When Fr$_2$NiFeO$_4$ in P2$_1$/m is calculated with r²SCAN+U, the shear modulus of elasticity is 28 GPa and the modulus of elasticity is 74 GPa.
When GaGeSb in Pmma is calculated with r²SCAN+rVV10, the shear modulus of elasticity is 30 GPa and the modulus of elasticity is 77 GPa.
When CoSbO$_4$ in P2$_1$/c is calculated with r²SCAN+U, the shear modulus of elasticity is 110 GPa and the modulus of elasticity is 281 GPa.
When Be$_4$SiN$_4$ in Cm is calculated with r²SCAN, the shear modulus of elasticity is 180 GPa and the modulus of elasticity is 426 GPa.